bilayer of a-Al2O3 on top of a-InGaZnO4, added Sn atom (bonded to 5 O at 1.97 to 2.11 Å; 1.0 Å into the amorphous InGaZnO4 from the interface) at Sn on Ga's site with added H (charge +2; 0.5 Å into the amorphous InGaZnO4 from the interface) in a stack by HSE06 ΔSCF (remark: atoms' shifts narrowly missed their lab check; one small model of the interface; includes a wider rearrangement of the stack; atoms move off their sites) → core-level Sn 3d5/2 binding energy (from the valence band maximum of amorphous InGaZnO4, calibrated to one measured line) 484.81 eV
clean Mo(110), Cl atom (bonded to 3 Mo of the surface; one of 2 alike) of reacted TiCl4 (split into Cl2Ti (on Mo) and 2 × Cl (on Mo)), 0.89 nm⁻² coverage by PBEsol ΔSCF on r²SCAN+rVV10 geometries (remark: not checked against measurements; other products may be lower) → core-level Cl 2p3/2 binding-energy shift (relative to Cl bonded to Ti in gaseous TiCl4, after adding the adsorbate-free surface's work function) -1.77 eV
amorphous InGaZnO4 with 6.9 OH per nm², Cl atom (bonded to B; accepting 2 H bonds from O) of intact adsorbed BCl3, coverage 0.86 per nm² by r²SCAN ΔSCF on r²SCAN+rVV10 geometries (remark: its lab check passed, but had no case like this; one small patch, and a learned potential made the glass; the surface is metastable, as it has a lower form; a bond of the surface opens) → core-level Cl 2p3/2 binding energy (from the vacuum level of the adsorbate-free surface, calibrated to one measured line) 204.11 eV
amorphous SiO2 surface with a coverage of 4.1 OH/nm², etch step (*O)3SiCl + Cl2(g) → (*O)2SiCl2 + *OCl (Cl2 breaking the Si-O back bond), initial d(Si-O) = 1.61, 1.63, 1.64 Å and d(Si-Cl) = 2.01 Å at the reacting Si, 1.64 Å bond broken, cell area 1.45 nm² by rev-vdW-DF2//r²SCAN+rVV10 (remark: r2SCAN+rVV10 missed its lab check on barriers; a lower path may exist; one patch of a glass that a learned potential made; one site of one small amorphous model; the surface is metastable, as it has a lower form) → activation barrier (from the adsorbed state) 2.72 eV, transition-state energy (relative to the separated reactants) 2.26 eV, reverse barrier 1.96 eV, overall barrier (largest rise from any state to a later one) 2.72 eV
GaN(10-10) with one NH2 adsorbed at each top-layer Ga site and one H at each top-layer N site, Cl atom (in ClMoO2; bonded to Mo) of the adsorbed product of the step N-H* + MoO2Cl2 → N-MoO2Cl* + HCl, 1.01 nm⁻² coverage by r²SCAN+rVV10 (remark: the product may have lower forms) → bond length Cl-Mo 2.39 Å, height above the adsorbate-free surface's top heavy atom 1.8 Å
NH3-aided aqueous reaction of water with the ZrO2 model cluster Zr(OH)3-OZr(OH)3 that breaks the Zr–O bond, with 3 extra water molecules treated explicitly, 1 mol L⁻¹ etchant, via hydrolysis by r²SCAN-D4/SMD//B3LYP-D4 (remark: this method missed its lab check; includes the metal's uptake of water; the metal may hold too few waters; forms with a further bridge, which can be much lower, were left out) → Gibbs energy of the reactant complex relative to the separated reactants (25 °C) -63.8 kJ/mol, Gibbs energy of the product complex relative to the separated reactants (25 °C) -25.4 kJ/mol
COH* → OH* + C* on Si-terminated CoSi2(111) by rev-vdW-DF2 (remark: not checked against measurements; the surface itself rearranges) → reaction energy (each species adsorbed separately) -0.10 eV
bilayer of a-SiO2 on top of a-InGaZnO4, Zn atom (bonded to 4 O at 1.94 to 2.00 Å; 4.1 Å from the defect's centre; 3.1 Å into the amorphous InGaZnO4 from the interface) at a Ga vacancy with added H (charge -2; 2.9 Å into the amorphous InGaZnO4 from the interface) in a stack by r²SCAN ΔSCF on HSE06 geometries (remark: atoms' shifts narrowly missed their lab check; one small model of the interface; includes a wider rearrangement of the stack) → core-level Zn 2p binding-energy shift (relative to the same atom without the defect) -0.86 eV
dissociation of adsorbed NH3 into adsorbed NH2 and H on O-precovered Ru(0001) (11.8 O atoms per nm²), surface cell area 1.02 nm² by r²SCAN+rVV10//rev-vdW-DF2 (remark: the same calculation in rev-vdW-DF2 missed its lab check on clean surfaces' barriers) → activation barrier from the adsorbed reactant 2.05 eV, reverse activation barrier from the separately adsorbed products 0.78 eV, energy of the transition state less that on the clean surface, both relative to the gas 0.27 eV
OH-terminated amorphous Al2O3 (7.2 OH nm⁻²), reaction O-H* + SiMe2Cl2 → O-SiMe2Cl* + HCl (SiMe2Cl2 = dichlorodimethylsilane), 1.11 nm² supercell by ωB97M-V//r²SCAN+rVV10 (remark: r2SCAN+rVV10 missed its lab check on barriers; one patch of a glass that a learned potential made; the slab has a lower form) → activation barrier (from the adsorbed state) -0.01 eV, transition-state energy (relative to the separated reactants) -0.95 eV
4H-SiC (P63mc) with N on 2.08% of the C sites (1.0×10²¹ cm⁻³), periodic array of neutral dopants, site beside 4 Si (quasi-cubic), at the undoped r2SCAN lattice, site symmetry 3m, no spin-orbit coupling by TASK on r²SCAN geometries (remark: not checked against measurements; another form is close in energy, and other methods may prefer it) → band velocity relative to the undoped band's (corrected for the array's band folding, at the Fermi surface) 1.05, spectral weight kept by the unfolded band (at the Fermi surface) 95 %, share of the band on N (at the Fermi surface) 3.0 %, share of the band on the replaced atom before doping (at the Fermi surface) 1.0 %
niobium mononitride in P-6m2, Co solute, rich limits from the elemental reference phases or the onset of spontaneous vacancy formation, neglecting secondary compound phases by PBEsol on r²SCAN geometries (remark: the same calculation in r2SCAN missed its lab check) → equilibrium activation energy of diffusion by Nb vacancies, from its most stable site (Nb-rich) 5.82 eV, equilibrium activation energy of diffusion by Nb vacancies, from its most stable site (N-rich) 3.16 eV